DFT results

hybrid DFT (HSE06) run on V(OH)F [P212121] finished: theoretical bandgap energy = 3.43 eV
DFT (r2SCAN) run on Zr3ScC4 [No. 13] finished: theoretical bandgap energy = 0.00 eV
r²SCAN+U run on MoGaMgO4 [No. 74] finished: theoretical bandgap energy = 2.70 eV
GW (G0W0 from r²SCAN) run on CrCaF6 [No. 148] finished: theoretical bandgap energy = 3.70 eV